Computed values

We ran DFT (r2SCAN) on orthorhombic Ni2O5Sr3 (Immm) and found that its magnetization M is 0.08 Bohr magnetons per atom.
When tetragonal FHg (I4/mmm) is calculated with r2SCAN+D3(BJ), the effective mass of electrons is 0.38 m_0.
When KErS2 (P63/mmc) is calculated with DFT (PBEsol), the cell parameter a is 3.988 Å, the lattice parameter c is 14.39 Å, the ρ is 4.533 g/cm^3 and the mean nearest-neighbor separation is 2.825 Å.
We ran AM05 on orthorhombic Ba4CuPdSi6 (Fmm2) and found that its density of states N(E) averaged over approximately E_F ± 0.4 eV is 0.469 states/eV per atom.
We ran DFT (PBEsol) on cubic AlIrSrTi (F-43m) (remark: without LO-TO splitting) and found that its maximum zone-center phonon frequency (no LO-TO splitting) is 277 cm⁻¹.
We ran r2SCAN+D3(BJ) on monoclinic tetrathiafulvalene (C6H4S4) (+0.5% biaxial strain in the (001) plane) and found that its distance from hydrogen to the furthest atom in its first coordination sphere is 1.081 Å.
We ran optB88-vdW on monoclinic BiSnTe3 (P21/m) and found that its density of states N(E) averaged over approximately E_F ± 0.2 eV is 0.463 states/eV per atom.
When tetragonal AgBr5ClCs2Sn (I4mm) is calculated with DFT (LDA), the density of states N(E) averaged over approximately E_F ± 0.2 eV is 0.113 states/eV per atom.